amorphous GeS2, one H2 molecule, at one cell's bottleneck, in a ring of 9 Ge and 8 S atoms, centred 2.37 Å from the nearest atom of the undisturbed glass, closest contact H to S 2.49 Å
functional: rev-vdW-DF2 on r²SCAN+rVV10 geometries
remark: not checked against measurements; a learned potential made the glass; the top is approximate, as no saddle converged
barrier to permeation (highest point of the easiest path through the glass, relative to the free gas): 0.26 eV
barrier to diffusion (highest point of the easiest path through the glass, relative to the lowest site): 0.38 eV

densified SiO<sub>2</sub> glass, one NO molecule, bottleneck aperture in one simulation box, ringed by 8 Si and 8 O atoms, centered 2.05 Å from the closest atom of the empty glass, 2.46 Å O-to-O closest contact
functional: r²SCAN+rVV10
remark: not checked against measurements; the glass is a bond-switching model; the search can miss sites where the gas takes an electron or reacts
barrier to permeation (highest point of the easiest path through the glass, relative to the free gas): 1.54 eV
barrier to diffusion (highest point of the easiest path through the glass, relative to the lowest site): 1.73 eV
zero-point correction to the barrier to permeation: 0.06 eV

hydrogenated amorphous silicon, with 10% H (modelled as H12Si108), one CH4 molecule, at one cell's bottleneck, centred 1 Å from the nearest atom of the undisturbed glass, closest contact H to Si 2.10 Å
functional: r²SCAN+rVV10
remark: not checked against measurements; a learned potential made the glass; bonds of the glass change; what the saddle joins is unconfirmed; the barrier is only a lower bound for its path; one of the path's saddles is unconfirmed, so the barrier may be too low; a lower path may be missing
barrier to permeation (highest point of the easiest path through the glass, relative to the free gas): 4.84 eV
barrier to diffusion (highest point of the easiest path through the glass, relative to the lowest site): 5.16 eV
zero-point correction to the barrier to permeation: -0.03 eV

Si<sub>32</sub>C<sub>16</sub>O<sub>48</sub>H<sub>32</sub> supercell representing OSG (SiCOH) with one CH<sub>2</sub> bridge per three oxygen bridges, one H2 molecule, at the bottleneck of one cell, ring of 8 Si, 2 C and 6 O atoms, centered 1.54 Å from the nearest atom of the unperturbed glass, shortest contact H–H 2.17 Å
functional: PBE0-D3(BJ) on r²SCAN+rVV10 geometries
remark: not checked against measurements; the glass is a bond-switching model; the top is approximate, as no saddle converged
barrier to permeation (highest point of the easiest path through the glass, relative to the free gas): 0.21 eV
barrier to diffusion (highest point of the easiest path through the glass, relative to the lowest site): 0.36 eV